Within CCSD(T)//ωB97X-D3(BJ), gaseous BF2(NH3) (name: amminedifluoroboron) (remark: not checked against measurements) is found to have an IE_v of 7.06 eV, an AEA (anion consists of loosely bound fragments) of 0.71 eV and a negative-ion vertical detachment energy (ion made up of loosely held fragments) of 1.96 eV. Within r2SCAN-D4//ωB97X-D3(BJ), gaseous SiH2(NH2) (name: amidodihydridosilicon) (remark: not checked against measurements) is found to have an IE_v of 7.69 eV, an AIE of 6.85 eV, an EA (vertical) of 0.08 eV, an adiabatic electron affinity (AEA) of 0.80 eV and a vertical detachment energy of the anion of 1.53 eV. gaseous tfac (name: the neutral radical of the trifluoroacetylacetonato ligand) was studied in PBE0-D3(BJ)//ωB97X-D3(BJ) (remark: not checked against measurements), where its IE_v equals 10.11 eV, its adiabatic ionization energy (rearranged cation) equals 8.91 eV, its EA (vertical) equals 3.12 eV and its vertical detachment energy of the anion equals 3.66 eV. gaseous ClO3F (name: fluorotrioxochlorine) was studied in ωB97M-V//ωB97X-D3(BJ) (remark: not checked against measurements), where its IE_v equals 13.17 eV, its AIE equals 12.90 eV and its adiabatic electron affinity (AEA) equals 2.67 eV. gaseous SnCl4(PH3) (name: tetrachloro(phosphine)tin) was studied in B2GP-PLYP-D3(BJ)//ωB97X-D3(BJ) (remark: not checked against measurements), where its IE_v equals 10.48 eV, its EA (vertical) equals 1.29 eV, its adiabatic electron affinity (AEA) equals 2.41 eV and its vertical detachment energy of the anion equals 3.47 eV. gaseous HfMe(NMe2) (name: (dimethylamido)(methyl)hafnium) was studied in r2SCAN-D4//ωB97X-D3(BJ) (remark: not checked against measurements; the spin-orbit correction may lower a closed shell slightly too much), where its IE_v equals 6.17 eV and its AIE equals 5.90 eV. Within r2SCAN-D4//ωB97X-D3(BJ), gaseous As(NH2)2 (name: diamidoarsenic) (remark: not checked against measurements) is found to have an IE_v of 6.99 eV, an AIE of 6.39 eV, an adiabatic electron affinity (AEA) of 0.50 eV and a vertical detachment energy of the anion of 0.83 eV. gaseous GeMe3(OtBu) (name: (tert-butoxy)trimethylgermane) was studied in ωB97M-V//ωB97X-D3(BJ) (remark: not checked against measurements), where its IE_v equals 9.10 eV and its AIE equals 8.57 eV. Within ωB97M-V//ωB97X-D3(BJ), gaseous BCl(NEt2) (name: chloro(diethylamido)boron) (remark: not checked against measurements) is found to have an IE_v of 7.58 eV, an AIE of 5.97 eV, an EA (vertical) of 0.16 eV, an adiabatic electron affinity (AEA) of 0.67 eV and a vertical detachment energy of the anion of 1.24 eV. gaseous MoO2Cl2(py) (name: dichlorodioxo(pyridine)molybdenum) was studied in r2SCAN-D4//ωB97X-D3(BJ) (remark: not checked against measurements), where its IE_v equals 9.74 eV, its adiabatic ionization energy (rearranged cation) equals 9.35 eV, its EA (vertical) equals 1.61 eV, its adiabatic electron affinity (AEA) equals 2.09 eV and its vertical detachment energy of the anion equals 2.34 eV. Within PBE0-D3(BJ)//ωB97X-D3(BJ), gaseous InMe(OH) (name: hydroxo(methyl)indium) (remark: not checked against measurements) is found to have an IE_v of 7.61 eV, an AIE of 6.66 eV, an EA (vertical) of 1.20 eV, an adiabatic electron affinity (AEA) of 1.54 eV and a vertical detachment energy of the anion of 1.88 eV. gaseous GeH(OMe)2 (name: hydridodimethoxogermanium) was studied in B2GP-PLYP-D3(BJ)//ωB97X-D3(BJ) (remark: not checked against measurements), where its IE_v equals 8.07 eV, its AIE equals 6.95 eV, its EA (vertical) equals 1.11 eV, its adiabatic electron affinity (AEA) equals 2.04 eV and its vertical detachment energy of the anion equals 2.70 eV.